DFT results

ThTl3, (111)-oriented slab, about 11 Å thick, with La for the outermost Th
functional: r²SCAN+SOC
remark: doubtful
workfunction: 3.62 eV

Zn4SeS2Te (Amm2)
functional: PET-MAD-S 1.6 (machine-learned potential)
volume per atom: 22.5 Å3/atom

orthorhombic FeTe2, (001) face, 3.9 Å film
functional: PBEsol
remark: doubtful
density of states within about 0.2 eV of the Fermi energy: 0.968 states/eV per atom

HfTiN2 (P4/nmm), (100) face, 4.7 Å film
functional: PBE
specific surface energy: 2.70 J/m²

Sn2GeSi5 (Cm)
functional: PET-OMAD-S (machine-learned potential)
ΔHf: 0.11 eV per atom

PbCaH4 (Pmn21), (100) face, 5.4 Å film
functional: PBE
remark: doubtful: it includes the strain energy of another functional's geometry
specific surface energy: 0.37 J/m²

GaAlO3 (R-3), (0001) face, 13.4 Å film
functional: PBE
VBM depth below vacuum: 6.54 eV

Li2TeO3 (C2/c), two-dimensional (2D) nanosheet, 2 layers
functional: HSE06@PBE
computed VBM–CBM gap: 4.63 eV